Compound, Case, Method, Remark, Result
rutile TiO2 with 1 Sr_Ti and 1 V_O per 12-f.u. cell, "lowest arrangement found, stress-free, space group P1", r2SCAN+rVV10, not checked against measurements; the rutile cell is probably only metastable; the rutile cell is partly reconstructed; the rutile cell can't hold a distortion that may lower it, effective coordination number (ECN) of strontium 7.7; Δr_max(Sr) from the ideal site 1.56 angstrom; Δr_max(O) from the ideal site 0.38 angstrom
"Pca2₁ Hf0.5Zr0.5O2 with 3.12% Sr on cation sites, compensated by vacancies on 1.56% of O sites", "clamped to the polar phase's (111) plane at +3% biaxial strain, in its own lowest orientation, one quasi-random Zr16Hf15SrO63 cell", r2SCAN+rVV10, -, effective CN of Sr 6.3; average length of bonds to Sr 2.463 angstrom; effective CN of Hf 6.5; average length of bonds to Hf 2.137 angstrom; effective CN of Zr 6.3; average length of bonds to Zr 2.150 angstrom